First-principles data

| Compound | Symmetry | System | Theory | Remark | Migration barrier for Li by vacancies along the easiest path [eV] |
|---|---|---|---|---|---|
| Li₃AgPb₂Te₄ | P3m1, #156 | ion: Li, by: vacancy, directions: 1 | r²SCAN+rVV10 (on a learned potential's structures, which DFT didn't relax again where its forces were small, with any size correction from that potential's own relaxations) | here with no correction for the supercell's size | 0.33 |